{"formula": "CsSr(CO₃)₂", "sg": "C2/c, No. 15", "xc": "HSE06", "calculated band gap in one spin channel [eV]": 7.36}
{"formula": "Cu2Zn4Al", "sg": "Cmmm", "xc": "r2SCAN", "electronic DOS at the Fermi energy [per eV per atom]": 0.20}